DFT results

LaCdAsO (space group P4/nmm) / r2SCAN with independent particles and r2SCAN's gap, where absorption reaches 1 per μm / photon energy at which absorption reaches 1 per μm 1.66 eV